We ran transition-state theory on optB88-vdW//r²SCAN+rVV10 on the reaction O-H* + Hf(NMe2)4 → O-Hf(NMe2)3* + HNMe2 (Hf(NMe2)4 = tetrakis(dimethylamido)hafnium) at a full inhibitor layer of aniline (bound by aniline + OH* → C6H6N* + H2O; 4.2 per nm²) on non-crystalline HfO₂ with 6.7 surface OH groups per square nanometer (1.19 nm² cell, gas at 10 Pa) (remark: not checked against measurements; a surface atom is drawn up, over an unknown barrier; an unconfirmed saddle; one patch of a glass that a learned potential made; with estimated vibrations) and found that its log10 of the rate constant of the reaction from the adsorbed state in s⁻¹ (250 °C) is -12.0.
We ran transition-state theory on HSE06-D3(BJ)//r²SCAN+rVV10 on the reaction [C2H3O2]* + Ru(dmpd)2 → dmpd* + [C2H3O2]Ru(dmpd) (Ru(dmpd)2 = bis(2,4-dimethylpentadienyl)ruthenium) at a full inhibitor layer of acetic acid (bound by AcOH + OH* → C2H3O2* + H2O; 3.4 per nm²) on non-crystalline SiO₂ with 4.1 surface OH groups per square nanometer (1.45 nm² cell, gas at 10 Pa) (remark: not checked against measurements; a higher saddle may lie on the way; from a constrained structure, not a true saddle; one patch of a glass that a learned potential made; the slab has a lower form; with estimated vibrations) and found that its log10 of the rate constant of the reaction from the adsorbed state in s⁻¹ (250 °C) is -23.8.
We ran transition-state theory on optB88-vdW//r²SCAN+rVV10 on the reaction HexSH → C6H13S* + H* (by S-H scission; HexSH = hexanethiol) on Ru (0001), bare (1.01 nm² cell, gas at 10 Pa) (remark: r2SCAN+rVV10 missed its lab check on sticking probabilities; a lower path may exist; with estimated vibrations) and found that its log10 of the rate constant of the reaction from the adsorbed state in s⁻¹ (250 °C) is 10.6.
When the reaction O-H* + HfCpCl3 → O-HfCl3* + CpH (HfCpCl3 = trichloro(cyclopentadienyl)hafnium) on non-crystalline Al₂O₃ with 7.2 surface OH groups per square nanometer (1.11 nm² cell, gas at 10 Pa) is calculated with transition-state theory on optB88-vdW//r²SCAN+rVV10 (remark: r2SCAN+rVV10 missed its lab check on sticking probabilities; a higher saddle may lie on the way; includes a surface proton's move; one patch of a glass that a learned potential made; other bonds change too; the slab has a lower form; with estimated vibrations), the log10 of the rate constant of the reaction from the adsorbed state in s⁻¹ (250 °C) is 2.5.
We ran transition-state theory on optB88-vdW//r²SCAN+rVV10 on the reaction RuO4 → RuO4* (in which the surface's Si-N bond parts) at a full inhibitor layer of benzotriazole (bound by benzotriazole + NH2* → C6H4N3* + NH3; 3.4 per nm²) on amorphous Si₃N₄ with 4.3 NH₂ and 4.3 NH per 100 Å² of surface (1.16 nm² cell, gas at 10 Pa) (remark: not checked against measurements; a structure isn't fully relaxed; from a constrained structure, not a true saddle; its edge-sharing tetrahedra may be unusually reactive; one patch of a glass that a learned potential made; the slab has a lower form; with estimated vibrations) and found that its log10 of the rate constant of the reaction from the adsorbed state in s⁻¹ (250 °C) is -22.8.